Simulation summary

| crystal | case | functional | remark | Y 3d5/2 XPS binding energy referred to the vacuum level of the surface before adsorption and calibrated to a single measured peak [eV] |
|---|---|---|---|---|
| hydroxylated bixbyite Y2O3(111), with 3.1 bridging OH per nm² | surface Y atom (bonded to 5 O, and to N of the adsorbate; 1.1 Å below the adsorbate-free surface's top heavy atom) beside the adsorbed product of the step OH* + aniline → NHPh* + H2O, coverage 0.52 per nm² | HSE06 ΔSCF on r2SCAN+rVV10 geometries | its lab check passed, but had no case like this; its calibration, in a metal, may not carry over; the product may have lower forms; less sure for a transition metal in a compound | 160.37 |